Computed values

| Formula | Space group | Case | Functional | Remark | E_f [eV per atom] |
|---|---|---|---|---|---|
| V3Fe2 | P4/mmm | - | r²SCAN | doubtful: it includes the strain energy of another functional's geometry | 0.0 |
| La3SeO3 | R-3, No. 148 | - | r²SCAN | - | -3.3 |
| CaTiN2 | Pmmn | - | RPA@r2SCAN | - | -1.5 |
| Pb5Sn2Se7 | Immm | Immm order with 29% unlike pairs | SOGGA11 | - | -0.5 |
| ScTi2Mn3 | P4/mmm | - | MS-B86bl | doubtful: it includes the strain energy of another functional's geometry | -0.1 |
| RhSbTe | Pmn21 | - | AM05 | - | -0.5 |
| Mn4WIn3 | P4/mmm, No. 123 | - | MS-B86bl | doubtful: it includes the strain energy of another functional's geometry | 0.2 |
| TiZrS2Se2 | C2/m | - | BEEF-vdW | - | -1.3 |
| Ca3TiN3 | Cmcm, No. 63 | - | PET-OMat-S (machine-learned potential) | - | -1.1 |
| InC4S2F2 | P-1 | - | rMS-RPBEl | doubtful: it includes the strain energy of another functional's geometry | -0.2 |
| AlNi5 | Cmmm | - | rVV10 | - | -0.3 |
| V3Te2Se2 | C2/m, No. 12 | FM spin arrangement | r²SCAN | doubtful: it relaxed to a cell whose proportions differ from the given one's by over 8% | -0.8 |
| PtAg15 | P-6m2, No. 187 | - | r2SCAN+SOC | - | 0.0 |
| C12H10Cl2CdN2O4 | P-1, No. 2 | - | SevenNet-l3i5+D3(BJ) (machine-learned potential) | - | -0.4 |
| HgMn6Te7 | I-4m2, No. 119 | - | MACE-MPA-0 (machine-learned potential) | - | -0.1 |
| Sn4N | Cmce, No. 64 | - | MACE-MPA-0 (machine-learned potential) | - | 0.4 |
| Ba2MnZn2As2O2 | I4/mmm, No. 139 | FM spin arrangement | PBEsol | - | -1.3 |
| Pb2GeF8 | C2/m, No. 12 | - | WC | doubtful: it includes the strain energy of another functional's geometry | -2.5 |
| TiV2N | P4/nmm, No. 129 | - | PET-OMat-S (machine-learned potential) | - | -0.9 |
| Ag2In2S3Te | C2, No. 5 | - | LDA | doubtful: it includes the strain energy of another functional's geometry | -0.4 |
| TiNbCd8 | P4/m, No. 83 | - | r²SCAN | doubtful | 0.2 |
| HfTiTe4 | P2/m, No. 10 | - | rVV10 | - | -0.7 |
| Ba6MgCu | I4/mmm, No. 139 | - | r²SCAN | - | 0.1 |
| trigonal K3ErV2O8 | - | - | PBEsol | - | -2.6 |
| Pd2AuBi4 | R-3m, No. 166 | - | mBEEF | doubtful: it includes the strain energy of another functional's geometry | -0.3 |
| CuVF6 | R-3 | - | PBEsol | - | -2.4 |
| TaWNiAl5 | Pmm2, No. 25 | - | HSE06 | - | -0.3 |
| HfFeRhIn | P-42m, No. 111 | - | SOGGA | doubtful: it includes the strain energy of another functional's geometry | -0.5 |
| Mg2PbH6 | P-31m, No. 162 | - | PET-MAD-S 1.6 (machine-learned potential) | - | 0.1 |
| Y2SbTe | Imma, No. 74 | - | PBEsol | - | -1.3 |
| CdZr2Mo | P4/mmm | - | MS-B86bl | - | -0.1 |
| Cd3HgTe4 | R3m, No. 160 | - | HSE06 | - | -0.5 |